First-principles data

* (201) Th₅Rh₂ surface (C2/c): DFT (r2SCAN) specific surface energy 1.23 J m⁻²
* (311) CaAl₂O₄ surface (Fd-3m): r2SCAN+rVV10 specific surface energy 1.20 J m⁻²
* (10-10) KGeSb surface (P6₃mc): DFT (r2SCAN) specific surface energy 0.48 J m⁻²
* Sc3IrSi3 (Pnma), (103) surface: DFT (r2SCAN) specific surface energy 1.71 J m⁻²
* AgZn2AlSe4 (I-42m), (101) surface: DFT (r2SCAN) specific surface energy 0.45 J m⁻²
* (021) Ag₁₆Al₁₆Te₇Se₂₄S surface (C2): DFT (r2SCAN) specific surface energy 0.43 J m⁻²
* Sr17MnCu18P18 (P3m1), (11-20) surface: DFT (r2SCAN) specific surface energy 0.92 J m⁻²
* (101) Sc₂Nb₃Ge₃ surface (Amm2): r2SCAN+rVV10 specific surface energy 2.11 J m⁻²
* (311) Ni₂CuIn surface (Fm-3m), without spin polarization: DFT (r2SCAN) specific surface energy 1.73 J m⁻²
* (100) Y₁₇Bi₆AlO₃₆ surface (P1): DFT (r2SCAN) (remark: may be polar) specific surface energy 1.05 J m⁻²
* (310) antiperovskite Mn₃RhN surface: DFT (r2SCAN) specific surface energy 1.79 J m⁻²
* (11-1) FeNiSb₄ surface (P2₁/c): DFT (r2SCAN) specific surface energy 0.88 J m⁻²
* (100) CaAl₁₂ surface (I4/mmm): DFT (r2SCAN) specific surface energy 0.88 J m⁻²
* (0001) Sr₇MgAl₁₂O₂₄Se₂ surface (R3m): DFT (r2SCAN) (remark: may be polar) specific surface energy 1.38 J m⁻²
* (311) Cu₆ZrO₈ surface (Fm-3m): DFT (r2SCAN) specific surface energy 1.19 J m⁻²
* (101) Pd₈Si surface (I4/mmm): DFT (r2SCAN) specific surface energy 1.52 J m⁻²
* (001) CsMn₂P₂ surface (I4/mmm): DFT (r2SCAN) specific surface energy 0.32 J m⁻²
* (107) Ca₂Pd₄As₃ surface (I-4m2): DFT (r2SCAN) specific surface energy 0.90 J m⁻²
* (111) NbIr₅ surface (Cmmm): DFT (r2SCAN) specific surface energy 3.01 J m⁻²
* Zr2NiAl3 (R-3m), (12-32) surface: r2SCAN+rVV10 specific surface energy 2.25 J m⁻²
* (101) Hf₂Sn surface (I4/mcm): DFT (r2SCAN) specific surface energy 1.58 J m⁻²
* Nb3Mo7 (C2/m), (100) surface: r2SCAN+rVV10 specific surface energy 3.37 J m⁻²
* (110) MnCo₂Ga₃ surface (P4/mmm), without spin polarization: DFT (r2SCAN) specific surface energy 1.57 J m⁻²
* (010) Hf₃CuO surface (Cmcm): DFT (r2SCAN) specific surface energy 1.60 J m⁻²
* (12-1) W₁₁Al₄ surface (P-1): DFT (r2SCAN) specific surface energy 2.87 J m⁻²
* NiAlGe (F-43m), (111) surface, no spin: r2SCAN+rVV10 specific surface energy 1.64 J m⁻²
* (110) BaGa₂SiS₆ surface (P1): DFT (r2SCAN) specific surface energy 0.46 J m⁻²
* (114) Sm₄Cu₅P₇ surface (I-42m): r2SCAN+rVV10 specific surface energy 1.17 J m⁻²
* Pd5InAl2 (I4/mmm), (116) surface: DFT (r2SCAN) specific surface energy 1.43 J m⁻²
* (21-31) ZrTi₃ surface (P6₃/mmc): DFT-PBEsol specific surface energy 2.10 J m⁻²
* (001) HoTeI surface (Pmmn): r2SCAN+rVV10 specific surface energy 0.12 J m⁻²
* (001) ScPd₅Sn surface (P4/mmm): DFT (r2SCAN) specific surface energy 1.42 J m⁻²